Computed values

Nb2N (P-31m), vacancy-mediated migration of Os, at a Nb lattice site with a paired Nb vacancy, rich limits bounded by the pure elements or by spontaneously forming vacancies, no competing compounds included; RPBE on r²SCAN geometries (remark: the same calculation in r2SCAN missed its lab check; diffusion in real samples may be far faster); Q with thermal equilibrium vacancies (Nb-rich limit): 5.09 eV; Q with thermal equilibrium vacancies (N-rich limit): 3.87 eV
Nb4N3 (I4/mmm), Ir migration by the vacancy mechanism, on Nb's site, paired with a vacancy of Nb, rich limits set by the pure elements or spontaneous vacancies, ignoring other compounds; optB86b-vdW on r²SCAN geometries (remark: the same calculation in r2SCAN missed its lab check; diffusion in real samples may be far faster); Q with thermal equilibrium vacancies (Nb-rich limit): 5.03 eV; Q with thermal equilibrium vacancies (N-rich limit): 3.01 eV
Ta2N (P-31m), vacancy-mediated migration of K, at a Ta lattice site with a paired Ta vacancy, rich limits bounded by the pure elements or by spontaneously forming vacancies, no competing compounds included; optB86b-vdW on r²SCAN geometries (remark: the same calculation in r2SCAN missed its lab check; diffusion in real samples may be far faster); Q with thermal equilibrium vacancies (Ta-rich limit): 6.14 eV; Q with thermal equilibrium vacancies (N-rich limit): 4.59 eV
HfC (Fm-3m), vacancy-mediated migration of Al, at a Hf lattice site with a paired Hf vacancy, rich limits bounded by the pure elements or by spontaneously forming vacancies, no competing compounds included; RPBE on r²SCAN geometries (remark: the same calculation in r2SCAN missed its lab check; a lower path may be missing; diffusion in real samples may be far faster); Q with thermal equilibrium vacancies (Hf-rich limit): 10.89 eV; Q with thermal equilibrium vacancies (C-rich limit): 9.77 eV